Calculated properties

Calculations on monoclinic lanthanum sulfide in P21/m, #11 with TPSSh yield an onset of strong absorption (10 per μm) of 3.120 eV, a reflectance at 589 nm of 24.32 %, a refractive index at 589 nm of 2.945, an extinction coefficient at 589 nm of 0.049, a refractive index at 193 nm of 2.426 and an extinction coefficient at 193 nm of 1.984. Experimentally, La2S3 (γ, Th3P4-defect structure, I-43d) has a refractive index of 2.8 (at 550 nm). Calculations on trigonal Sr2MnZnO2S2 in P3m1, #156 with DFT-r2SCAN yield an onset of strong absorption (10 per μm) of 4.088 eV, a reflectance at 589 nm of 14.66 %, a refractive index at 589 nm of 2.241, an extinction coefficient at 589 nm of 0.018, a refractive index at 193 nm of 2.211 and an extinction coefficient at 193 nm of 1.222. Calculations on LaYZn2As2O2 in P4mm (1 + 1 superlattice) with DFT-PBEsol yield an onset of strong absorption (10 per μm) of 2.227 eV, a reflectance at 589 nm of 38.67 %, a refractive index at 589 nm of 4.275, an extinction coefficient at 589 nm of 0.237, a refractive index at 193 nm of 1.368 and an extinction coefficient at 193 nm of 1.966. Calculations on orthorhombic Cs2LaScCd2S6 in Amm2, #38 (2 + 2 superlattice) with HSE12s yield an onset of strong absorption (10 per μm) of 3.985 eV, a reflectance at 589 nm of 14.55 %, a refractive index at 589 nm of 2.233, an extinction coefficient at 589 nm of 0.000, a refractive index at 193 nm of 2.090 and an extinction coefficient at 193 nm of 1.298. With QSGW, we obtain for orthorhombic lead diselenide in Pnnm, #58 an onset of strong absorption (10 per μm) of 1.585 eV, a reflectance at 589 nm of 28.86 %, a refractive index at 589 nm of 3.033, an extinction coefficient at 589 nm of 0.889, a refractive index at 193 nm of 1.628 and an extinction coefficient at 193 nm of 2.080. With TM, we obtain for antifluorite dimagnesium carbide an onset of strong absorption (10 per μm) of 2.257 eV, a reflectance at 589 nm of 32.90 %, a refractive index at 589 nm of 3.673, an extinction coefficient at 589 nm of 0.238, a refractive index at 193 nm of 2.362 and an extinction coefficient at 193 nm of 2.268. Calculations on tetragonal AgCuCdSnS4 in I-4, #82 with DFT-r2SCAN yield an onset of strong absorption (10 per μm) of 1.551 eV, a reflectance at 589 nm of 21.60 %, a refractive index at 589 nm of 2.346, an extinction coefficient at 589 nm of 0.880, a refractive index at 193 nm of 2.287 and an extinction coefficient at 193 nm of 1.730. With CAM-B3LYP, we obtain for rhombohedral Cd4SeTe3 in R3m, #160 (remark: doubtful: the k-mesh, or the interpolation on it, may be too coarse) an onset of strong absorption (10 per μm) of 3.943 eV. Calculations on tetragonal Zn4S2SeTe in I-4, #82 with DFT-PBEsol yield an onset of strong absorption (10 per μm) of 2.873 eV, a reflectance at 589 nm of 25.59 %, a refractive index at 589 nm of 3.034, an extinction coefficient at 589 nm of 0.191, a refractive index at 193 nm of 2.063 and an extinction coefficient at 193 nm of 2.146. Calculations on monoclinic CaBi2O4 in C2/m, #12 with DFT (LDA) yield an onset of strong absorption (10 per μm) of 3.287 eV, a reflectance at 589 nm of 19.61 %, a refractive index at 589 nm of 2.590, an extinction coefficient at 589 nm of 0.006, a refractive index at 193 nm of 2.312 and an extinction coefficient at 193 nm of 1.567. With DFT-HSE06, we obtain for triclinic La4Se3S3 in P-1, #2 (2 + 2 superlattice) an onset of strong absorption (10 per μm) of 2.931 eV, a reflectance at 589 nm of 25.97 %, a refractive index at 589 nm of 3.076, an extinction coefficient at 589 nm of 0.079, a refractive index at 193 nm of 2.285 and an extinction coefficient at 193 nm of 2.178. Calculations on tetragonal Ga2Se2Te in I41md, #109 with DFT-PBEsol yield an onset of strong absorption (10 per μm) of 2.409 eV, a reflectance at 589 nm of 30.15 %, a refractive index at 589 nm of 3.417, an extinction coefficient at 589 nm of 0.239, a refractive index at 193 nm of 1.773 and an extinction coefficient at 193 nm of 2.055.